DFT results

compound, space group, method, result
monoclinic Cu2I6Tc, P21/c, r²SCAN, highest magnetic moment on any atom 2.18 Bohr magnetons; magnetisation μ_0M 0.00 T; min(E_non-FM) − E_FM -30.9 meV per magnetic atom
(111)-oriented tetragonal LiPrSb surface, P4/nmm, r²SCAN, surface energy per unit area 0.7 J m⁻²